Simulation summary

ωB97M-V/SMD//B3LYP-D4 predicts that silicon–carbon bond scission by the HF2⁻ ion in water for SiC or SiCO modeled as the cluster SiF3-CH2Si(OH)3 (3 further explicit waters, etchant at 1 mol/L, associative path) (remark: this method missed its lab check) has an electronic energy of the product complex relative to the isolated reactants of -216.6 kJ mol⁻¹.
ωB97M-V/SMD//B3LYP-D4 gives the aqueous Si-N bond-breaking etch reaction between two HF molecules and the Si(OH)3-N(SiH3)2 cluster model of SiN_x (3 further explicit waters, etchant at 1 mol/L, its parts already together, associative path) (remark: this method missed its lab check) an electronic energy of the product complex relative to the isolated reactants of -103.0 kJ mol⁻¹.
rev-vdW-DF2 gives SiHCl3(ads) → SiCl3(ads) + H(ads) on TiSi2(111) (C54 phase, Si termination, F precoverage 13.2 nm⁻²) (1.36 nm² cell) (remark: the barrier may be too high, as the path starts above the reactants' lowest state; the surface itself rearranges; counts from the reactant's rearranged layer; the top may be too high, as its layer is in a higher form than the reactant's; the search may have missed a lower arrangement of the layer; may include a further rebuilding of the surface; the layer is metastable) a TS Si···H distance (bond cleavage) of 2.00 Å, a magnitude of the TS imaginary frequency with the slab atoms held fixed of 830 cm-1, a net Bader charge of the adsorbate at the transition state of -0.42 e and a zero-point energy contribution to the forward activation barrier of -0.10 eV.
DFT-r2SCAN predicts that Rh at the Σ13 (510)[001] symmetric tilt grain boundary in bcc Mo (substituting on the most compressed Mo site, one solute atom per 0.76 nm²) (remark: this method missed its lab check) has a solute segregation energy, referenced to a substitutional site in bulk Mo (negative values favour segregation) of -0.48 eV.
DD-PBE0 on HSE06 geometries predicts that substitutional oxygen on the nitrogen site neighboring a vacant boron site in zinc-blende BN (charge 0, spin 1, about C3v symmetry, nucleus: N with 3 B at 1.51 to 1.52 Å, with the most spin, mean of 3 alike) has a ¹⁴N isotropic hyperfine coupling constant of 25.1 MHz, a ¹⁴N anisotropic hyperfine constant b (A∥ = a + 2b) of 14.3 MHz, a ¹⁴N nuclear quadrupole coupling constant of 1.63 MHz and an integrated spin magnetization in the atom's Voronoi volume of 0.537 electrons.
transition-state theory on r²SCAN+rVV10 predicts that the reaction Si-O + NH3 → Si-NH2 + H-O of one molecule with one Si-O bond in CaMgSi2O6 glass (at one 1.7 Å bond picked for a low transition state, with the attacked Si bonded to 5 O, and the leaving O to 2 Si at an angle of 126° to the bond) (remark: not checked against measurements; a learned potential made the glass; other bonds change too; includes the molecule's move from another atom, where it may react more easily; rough, as the saddle's unstable mode wasn't resolved; no tunnelling or back reaction) has a pre-exponential factor including the ZPE term at 25 °C (log10 of the value in s⁻¹) of 13.3, a pre-exponential factor including the ZPE term at 400 °C (log10 of the value in s⁻¹) of 13.0 and a pre-exponential factor including the ZPE term at 900 °C (log10 of the value in s⁻¹) of 12.9.
DD-PBE0 on HSE06 geometries predicts that substitutional rhodium on the hafnium site in ordered Hf0.5Zr0.5O2 in Pc, #7 (polar orthorhombic phase, Hf and Zr in alternate (001) planes, charge -2, spin 1/2, about C1 symmetry, nucleus: Hf with 7 O at 2.07 to 2.24 Å, 3.55 Å from the atom with the most spin) (remark: hardly checked against measurements for such a metal; the isotropic part lacks core polarization) has an A_iso(¹⁷⁷Hf) of -1.12 MHz and a dipolar ¹⁷⁷Hf hyperfine coupling constant T (A∥ = a_iso + 2T) of 0.21 MHz.
DFT (LDA) predicts that Mg-doped antipolar orthorhombic Pbca Hf0.25Zr0.75O2 with 3.12% Mg on the cation sites and 1.56% charge-compensating O vacancies on the O sites (stress-free, one quasi-random Zr24Hf7MgO63 cell) (remark: not checked against measurements) has an energy relative to the polar orthorhombic Pca2_1 phase of -11.5 meV per formula unit.